DFT results

amorphous HfO2 with a surface fluorine density of 6.7 nm⁻², surface Hf atom (bonded to 3 O and 3 F, and to O of the adsorbate; 2.7 Å below the adsorbate-free surface's top heavy atom) beside intact adsorbed Mo(CO)6, coverage 0.84 × 10¹⁴ cm⁻²; r²SCAN ΔSCF on r²SCAN+rVV10 geometries (remark: its lab check passed, but had no case like this; one small patch, and a learned potential made the glass; the surface is metastable, as it has a lower form; its calibration, in a metal, may not carry over; less sure for a transition metal in a compound); Hf 4f7/2 core-level binding energy (CLBE, from the surface's pre-adsorption vacuum level, aligned to one measured peak): 22.69 eV